Calculated properties

| Crystal | System | Functional | Remark | Result |
|---|---|---|---|---|
| pristine Ru(0001) | reaction [C6H17N2Si]* + Ru(C6H6)(chd) → [C6H17N2Si]Ru(C6H6)* + chd (Ru(C6H6)(chd) = (benzene)(1,3-cyclohexadiene)ruthenium) at a full inhibitor layer of bis(dimethylamino)dimethylsilane (bound by SiMe2(NMe2)2 → SiC6H17N2* + ½ H2; 1.9 per nm²), surface cell area 1.57 nm², p = 10 Pa | transition-state theory on optB88-vdW//r2SCAN+rVV10 | not checked against measurements; from a constrained structure, not a true saddle; the true top may be higher; with estimated vibrations | log10 of the net rate per site in s⁻¹ at 150 °C, ignoring competing reactions -23.3 |
| hydroxylated monoclinic HfO2(-111) surface with 2.3 terminal and 2.3 bridging OH groups per nm² | reaction MoCl5 → MoCl4* + Cl* at a full inhibitor layer of aniline (bound by aniline + OH* → C6H6N* + H2O; 4.6 per nm²), surface cell area 1.31 nm², p = 10 Pa | transition-state theory on HSE06-D3(BJ)//r2SCAN+rVV10 | not checked against measurements; from a constrained structure, not a true saddle; the final products' energy is unknown; with estimated vibrations | log10 of the net rate per site in s⁻¹ at 250 °C, ignoring competing reactions -50.1; log10 of the net rate per site in s⁻¹ at 400 °C, ignoring competing reactions -39.1; log10 of the net rate per site in s⁻¹ at 550 °C, ignoring competing reactions -32.1 |
| non-crystalline SiO2 with 4.1 surface OH groups per square nanometer | reaction [C7H5O2]* + HfCl4 → Cl* + [C7H5O2]HfCl3 at a full inhibitor layer of benzoic acid (bound by PhCOOH + OH* → C7H5O2* + H2O; 3.4 per nm²), surface cell area 1.45 nm², p = 10 Pa | transition-state theory on r2SCAN+rVV10 | not checked against measurements; an unconfirmed saddle; one patch of a glass that a learned potential made; the slab has a lower form; with estimated vibrations | log10 of the net rate per site in s⁻¹ at 150 °C, ignoring competing reactions -4.6; log10 of the net rate per site in s⁻¹ at 250 °C, ignoring competing reactions -3.9; log10 of the net rate per site in s⁻¹ at 350 °C, ignoring competing reactions -3.4 |
| bare amorphous Al2O3 surface | reaction Ru(tmm)(CO)3 → Ru(tmm)(CO)2* + CO (Ru(tmm)(CO)3 = tricarbonyl(trimethylenemethane)ruthenium) at a full inhibitor layer of aniline (bound by aniline → C6H6N* + H*; 2.7 per nm²), less one molecule per cell,, surface cell area 1.11 nm², p = 10 Pa | transition-state theory on optB88-vdW//r2SCAN+rVV10 | not checked against measurements; an unconfirmed saddle; one patch of a glass that a learned potential made; with estimated vibrations | log10 of the net rate per site in s⁻¹ at 150 °C, ignoring competing reactions -10.0; log10 of the net rate per site in s⁻¹ at 250 °C, ignoring competing reactions -7.9; log10 of the net rate per site in s⁻¹ at 350 °C, ignoring competing reactions -6.6 |
| bare Cu(111) | reaction Co(iPr-amd)2 → C16H33CoN4* + H* (by C-H scission; Co(iPr-amd)2 = bis(N,N'-diisopropylacetamidinato)cobalt), 1.48 nm² cell, gas at 10 Pa | transition-state theory on rev-vdW-DF2//r2SCAN+rVV10 | this method missed its lab check on sticking probabilities; a lower, reacted state exists; assumes that the H is carried off; the adsorbed molecule has a nearly broken bond | log10 of the net rate per site in s⁻¹ at 150 °C, ignoring competing reactions 3.5; log10 of the net rate per site in s⁻¹ at 250 °C, ignoring competing reactions 1.9; log10 of the net rate per site in s⁻¹ at 350 °C, ignoring competing reactions 0.7; log10 of the net rate per site in s⁻¹ at 450 °C, ignoring competing reactions -0.2 |
| 4H-SiC(0001) slab with every top-layer silicon atom terminated by one hydrogen atom | reaction Si-H* + Mo(PhEt)2 → Si-Mo(PhEt)(PhEt·H)* (Mo(PhEt)2 = bis(ethylbenzene)molybdenum), surface cell area 0.98 nm², p = 10 Pa | transition-state theory on rev-vdW-DF2//r2SCAN+rVV10 | this method missed its lab check on sticking probabilities; a higher saddle may lie on the way; a lower path may exist; a structure isn't fully relaxed; crowded by its periodic images; on the hexagonally stacked one of this polytype's two terraces; other bonds change too; the product can fall back, so it assumes a further step that takes 1 s; with estimated vibrations | log10 of the net rate per site in s⁻¹ at 150 °C, ignoring competing reactions -41.5; log10 of the net rate per site in s⁻¹ at 250 °C, ignoring competing reactions -36.2; log10 of the net rate per site in s⁻¹ at 350 °C, ignoring competing reactions -32.6; log10 of the net rate per site in s⁻¹ at 450 °C, ignoring competing reactions -30.0 |
| wurtzite CoO(0001) with 5.7 bridging OH per nm² (a model of cobalt's native oxide) | reaction O-H* + Ru(tmm)(CO)3 → O-Ru(CO)3(tmm·H)* (Ru(tmm)(CO)3 = tricarbonyl(trimethylenemethane)ruthenium) at a full inhibitor layer of aniline (bound by aniline + OH* → C6H6N* + H2O; 3.6 per nm²), 1.40 nm² cell, gas at 10 Pa | transition-state theory on r2SCAN+rVV10 | not checked against measurements; an upper limit; from a constrained structure, not a true saddle; the final products' energy is unknown; the true top may be higher; with estimated vibrations | log10 of the net rate per site in s⁻¹ at 150 °C, ignoring competing reactions -27.5; log10 of the net rate per site in s⁻¹ at 250 °C, ignoring competing reactions -22.4; log10 of the net rate per site in s⁻¹ at 350 °C, ignoring competing reactions -18.9 |
| bare TiN(100) | reaction [C6H6N]* + InMe3 → Me* + [C6H6N]InMe2* (InMe3 = trimethylindium) at a full inhibitor layer of aniline (bound by aniline → C6H6N* + ½ H2; 4.5 per nm²), less one molecule per cell,, 1.78 nm² cell, gas at 10 Pa | transition-state theory on optB88-vdW//r2SCAN+rVV10 | not checked against measurements; the product can fall back, so it assumes a further step that takes 1 s; with estimated vibrations | log10 of the net rate per site in s⁻¹ at 150 °C, ignoring competing reactions -8.1; log10 of the net rate per site in s⁻¹ at 250 °C, ignoring competing reactions -9.3; log10 of the net rate per site in s⁻¹ at 350 °C, ignoring competing reactions -10.1 |
| bare W(110) | reaction [C4H9S]* + SiH2I2 → I* + [C4H9S]SiH2I* at a full inhibitor layer of butanethiol (bound by BuSH → C4H9S* + ½ H2; 6.1 per nm²), less one molecule per cell,, 1.48 nm² cell, gas at 10 Pa | transition-state theory on r2SCAN+rVV10 | not checked against measurements; a product has no bond to the surface, and might desorb; from a constrained structure, not a true saddle; other bonds change too; the reference layer relaxed to a lower form; the top may be a constrained point on the way into the layer; with estimated vibrations | log10 of the net rate per site in s⁻¹ at 250 °C, ignoring competing reactions 2.8; log10 of the net rate per site in s⁻¹ at 400 °C, ignoring competing reactions 2.2; log10 of the net rate per site in s⁻¹ at 550 °C, ignoring competing reactions 1.8 |
| amorphous MoO3 with 4.1 OH per nm² (a model of molybdenum's native oxide), carrying the product of O-H* + MoCl5 → O-MoCl4* + HCl (with that O pulled off the surface) | reaction MoOCl4* + H2 → MoHCl4(OH)*, surface cell area 1.46 nm², p = 10 Pa | transition-state theory on HSE06-D3(BJ)//r2SCAN+rVV10 | not checked against measurements; from a constrained structure, not a true saddle; one patch of a glass that a learned potential made; the precursor's own reaction is doubtful; the product can fall back, so it assumes a further step that takes 1 s; with estimated vibrations | log10 of the net rate per site in s⁻¹ at 150 °C, ignoring competing reactions -22.7; log10 of the net rate per site in s⁻¹ at 250 °C, ignoring competing reactions -18.7; log10 of the net rate per site in s⁻¹ at 350 °C, ignoring competing reactions -17.3; log10 of the net rate per site in s⁻¹ at 450 °C, ignoring competing reactions -16.3 |
| amorphous Si3N4 with 4.3 NH2 and 4.3 NH per nm², carrying the product of N-H* + WF6 → N-WF5* + HF | reaction WF5* + H2 → WHF4* + HF, 1.16 nm² cell, gas at 10 Pa | transition-state theory on rev-vdW-DF2//r2SCAN+rVV10 | not checked against measurements; its edge-sharing tetrahedra may be unusually reactive; one patch of a glass that a learned potential made; the precursor's own reaction is doubtful; the slab has a lower form | log10 of the net rate per site in s⁻¹ at 150 °C, ignoring competing reactions -13.1; log10 of the net rate per site in s⁻¹ at 250 °C, ignoring competing reactions -9.6; log10 of the net rate per site in s⁻¹ at 350 °C, ignoring competing reactions -7.2; log10 of the net rate per site in s⁻¹ at 450 °C, ignoring competing reactions -5.6 |
| clean (110)-oriented NiAl surface | reaction Ru(tmm)(CO)3 → Ru(CO)3* + tmm* (Ru(tmm)(CO)3 = tricarbonyl(trimethylenemethane)ruthenium), surface cell area 0.92 nm², p = 10 Pa | transition-state theory on r2SCAN+rVV10 | this method missed its lab check on sticking probabilities; a higher saddle may lie on the way; the adsorbed molecule has a nearly broken bond; the product can fall back, so it assumes a further step that takes 1 s; the saddle covers only part of the step; the saddle may be that of another motion | log10 of the net rate per site in s⁻¹ at 150 °C, ignoring competing reactions 3.9; log10 of the net rate per site in s⁻¹ at 250 °C, ignoring competing reactions 3.7; log10 of the net rate per site in s⁻¹ at 350 °C, ignoring competing reactions 2.3; log10 of the net rate per site in s⁻¹ at 450 °C, ignoring competing reactions 0.3 |
| H/Si(110) (1 H on each first-layer Si) | reaction Si-H* + Hf(MeCp)2Me(OMe) → Si-Me* + HfH(MeCp)2(OMe) (Hf(MeCp)2Me(OMe) = methoxo(methyl)bis(methylcyclopentadienyl)hafnium), surface cell area 1.25 nm², p = 10 Pa | transition-state theory on ωB97M-V//r2SCAN+rVV10 | r2SCAN+rVV10 missed its lab check on sticking probabilities; with estimated vibrations | log10 of the net rate per site in s⁻¹ at 150 °C, ignoring competing reactions -20.3; log10 of the net rate per site in s⁻¹ at 250 °C, ignoring competing reactions -16.9; log10 of the net rate per site in s⁻¹ at 350 °C, ignoring competing reactions -14.6; log10 of the net rate per site in s⁻¹ at 450 °C, ignoring competing reactions -12.9 |